monoclinic hafnium dioxide [P21/c, No. 14], fluorine on the oxygen site paired with yttrium on the hafnium site, charge -1, spin 1/2, on the O site with 3 Hf at a mean 2.08 Å, about C1 symmetry, nucleus: Hf with 7 O at 2.04 to 2.26 Å, 5.65 Å from the atom with the most spin by DD-PBE0 on HSE06 geometries (remark: hardly checked against measurements for such a metal; the orbital term is left out, and may be large; the isotropic part lacks core polarization) → isotropic hyperfine coupling constant of ¹⁷⁷Hf 18.1 MHz, ¹⁷⁷Hf anisotropic hyperfine parameter b (A∥ = a + 2b) -0.45 MHz